First-principles data

r2SCAN meta-GGA run on MgB2O4(110) surface (C2/c) finished: specific surface energy = 0.7 J m-2
r2SCAN meta-GGA run on BaMg5Ag2(103) surface (Immm) finished: molecular H2 adsorption energy (DFT, r2SCAN) = -0.06 eV
HSE06+D3 run on Sn3S4 (C2/m) finished: formation energy per atom = -0.4 eV/atom
r2SCAN meta-GGA run on MoNiSi (Pnma) finished: density ρ = 8.06 g/cc, formation energy with respect to competing phases = 29 meV atom⁻¹, cohesive energy = 5.45 eV/atom, DOS at the Fermi level = 0.54 per eV per atom
r2SCAN meta-GGA run on LiPdPt6(111) surface (Fm-3m) finished: specific surface energy = 1.6 J m-2
HSEsol run on ordered Tl3Mg0.125Zn0.875Cl5 (I-4m2) finished: theoretical band gap = 4.0 eV
r2SCAN meta-GGA run on HfRh6Al5 (Cmmm) finished: elongation of the Wulff shape = 1.01, degree of flatness of the equilibrium particle shape = 1.04, surface energy weighted by Wulff facet area fractions = 1.903 J m-2, formation energy at a particle size of 5 nm = -0.902 eV/atom, equilibrium morphology sphericity = 0.92
HSE06 hybrid DFT run on RbYZnTe3 (Cmcm) finished: theoretical band gap = 2.2 eV
r2SCAN+U run on Ca3Ni4Mn(SO4)8 (C2/m) finished: shear modulus G = 42 GPa, modulus of elasticity = 105 GPa
HSE06 hybrid DFT run on CsSrP (P4/nmm) finished: theoretical minimum direct band gap = 2.04 eV, bandgap calculated with spin–orbit coupling (SOC) = 1.87 eV
r2SCAN+rVV10 run on Cs2Sb3Te6(131) surface (C2/m) finished: specific surface energy = 0.2 J m-2
r2SCAN meta-GGA run on Mn2Ge (Pnma) finished: K0 = 72 GPa
the study of a defect (r2SCAN, against HSE06's band edges) run on Mg5ZnN4 (Pmmn), interstitial H finished: formation energy of the defect with the Fermi level at mid-gap, under growth conditions that favour it = 0.02 eV
r2SCAN+rVV10 run on Sc2Pt9Sb (P4/mmm) finished: formation energy per atom = -0.8 eV/atom
the study of a defect in DD-RSH-CAM (with r2SCAN+rVV10's lattice and size correction) run on Pb3GeI8 (R-3m), hydrogen interstitial defect (H_i) finished: defect acceptor level above the VBM (DD-RSH-CAM) = 1.64 eV, deepest defect level from the nearest band edge (DD-RSH-CAM) = 1.04 eV, DD-RSH-CAM donor level of Hi below the conduction band minimum = 1.04 eV, DD-RSH-CAM formation energy of H_i⁺ at the VBM referenced to H2 gas = -0.20 eV
r2SCAN meta-GGA run on Li4Ca3Si2N6 (C2/m), (001) surface finished: specific surface energy = 1.2 J m-2
r2SCAN meta-GGA run on MgCdSeS (Pna21) finished: formation energy per atom = -1.2 eV/atom
r2SCAN meta-GGA run on SrMgAu5 (I-4m2) finished: formation energy per atom = -0.6 eV/atom
r2SCAN meta-GGA run on SrNi3B (P6/mmm) finished: net magnetization = 0.0 Bohr magnetons per atom
r2SCAN meta-GGA run on LaPr3Co8As8 (P4/mmm) finished: atomic volume = 17 A^3/atom
r2SCAN+U run on RaV4O8 (C2/m) (remark: the magnetic order is undecided) finished: maximum magnetic moment on an individual atom = 1.43 Bohr magnetons, Js = 0.36 T, energy of the lowest non-ferromagnetic order relative to the ferromagnetic state = 0.0 meV per magnetic atom
DFT (PBEsol) run on Ir2Si(112) surface (Pnma) finished: electron work function = 5.0 eV
r2SCAN+rVV10 run on NbNiAs (Pnma), (111) surface, no spin finished: specific surface energy = 2.0 J m-2
r2SCAN+rVV10 run on BiSnSe2F (P4/nmm) finished: atomic volume = 24 A^3/atom